Compound & Space group & Theory & Result \\
\hline
tetragonal ZrTiRh & P4/nmm, No. 129 & r2SCAN meta-GGA & ⟨q_Bader⟩(Ti) 0.89 e; ⟨q_Bader⟩(Rh) -1.64 e \\
rhombohedral La2MnAl3 & R-3m, No. 166 & r2SCAN meta-GGA & magnetic moment 0.64 μB/atom \\
monoclinic Tl5ScS4 & C2/m, No. 12 & HSE06 hybrid DFT & calculated band-gap energy 0.79 eV \\
triclinic CaCr(CO3)2 & P-1, No. 2 & r²SCAN+U & Néel transition temperature 2.4 K; T_ord (mean field) 5.6 K; ΘCW -1.4 K; width of the magnon spectrum 0.98 meV; maximum spin-wave velocity 0.41 km s⁻¹; magnon velocity (minimum) 0.07 km s⁻¹ \\
monoclinic C4H8N10O4 & P21/c, No. 14 & r²SCAN+rVV10 & bulk/shear modulus ratio 2.06; longitudinal speed of sound 4.69 km s⁻¹; transverse elastic wave velocity vt 2.55 km s⁻¹; average sound velocity 2.84 km s⁻¹; ΘD 402 K; glass limit of κ_lat 1.2 W/mK \\
trigonal LaSc(PO4)2 & P-3m1, No. 164 & r2SCAN meta-GGA & magnitude of the Sc quadrupole coupling constant 16.4 MHz; frequency of the uppermost Sc NQR line 3.52 MHz; Vzz(P) -1.77 ×10²¹ V/m²; EFG asymmetry parameter η at the P site 0.00 \\
double perovskite LiLa2NbO6 & - & r²SCAN shifted to the HSE06 gap & static refractive index n(0) 2.10; electronic part of the relative permittivity (εel) 4.42; refractive index at 589 nm 2.15; optical birefringence (λ → ∞) 0.033; birefringence Δn at 589 nm 0.035; reciprocal dispersive power 33 \\
rhombohedral ordered Cs0.375Rb0.625H & R-3m, No. 166 & r²SCAN+rVV10 & mean Bader basin volume V_Bader of Cs 41.6 Å3; mean Bader basin volume V_Bader of Rb 32.1 Å3; mean Bader basin volume V_Bader of H 20.5 Å3 \\